2H-WSe2, Au_W; DFT-HSE06; distance between Au and its nearest neighbor Se in the +1 charge state: 2.46 Å; Au off-site displacement, q = +1: 0.55 Å; distance between Au and its nearest neighbor Se in the 0 charge state: 2.46 Å; Au off-site displacement, q = 0: 0.59 Å; distance between Au and its nearest neighbor Se in the -1 charge state: 2.46 Å; Au off-site displacement, q = -1: 0.61 Å